First-principles data

| Crystal | Case | Method | Remark | NQCC C_Q for ¹⁷O [MHz] | Asymmetry parameter η of the electric field gradient tensor |
|---|---|---|---|---|---|
| InGaZnO$_4$ in a low-density amorphous state at 4.75 g/cm³ | O atom (bonded to 2 In and 1 Zn; 3.90 Å from the defect) at an O vacancy (charge 0; the missing O was bonded to 2 In and 1 Ga; nearest metals In at 1.7 Å, Ga at 1.7 Å, In at 1.8 Å, Zn at 3.4 Å and In at 3.8 Å) | r²SCAN | such values missed their lab check; a learned potential made the glass; the sign means little, as η is near 1 | -3.33 | 0.92 |